Computed values

NbNi$_{4}$Ga (C2/m), under biaxial strain of +2% in the (010) plane, other dimensions fixed by SevenNet-0 (machine-learned potential) => energy relative to the unstrained cell 10.56 meV/atom, mean in-plane stress, positive in tension 6.460 GPa
HfZrSnS$_{6}$ (Cm), biaxially strained by +1% in the (001) plane by PET-MAD-S 1.6+D3(BJ) (machine-learned potential) => energy relative to the unstrained cell 2.000 meV/atom, mean in-plane stress, positive in tension 1.434 GPa
Pb$_{2}$MgSnTe$_{4}$ (R3m), biaxially strained by +2% in the (11$\bar{2}$0) plane by CHGNet 0.3.0 (machine-learned potential) => energy relative to the unstrained cell -0.897 meV/atom, mean in-plane stress, positive in tension 0.051 GPa
ZnTeO$_{4}$ (P2/c), biaxially strained by +1.2% in the (010) plane by DFT-PBEsol => energy relative to the unstrained cell 2.538 meV/atom, mean in-plane stress, positive in tension 3.001 GPa